Simulation summary

the reaction Ru(C2H5)Cp(CO)2* → Ru(C2H4)Cp(CO)2* + H* on Ru(10-15); RPBE//rev-vdW-DF2; activation energy (E_a) relative to the adsorbed reactant state 1.22 eV; E_TS relative to the gas-phase reactant 0.53 eV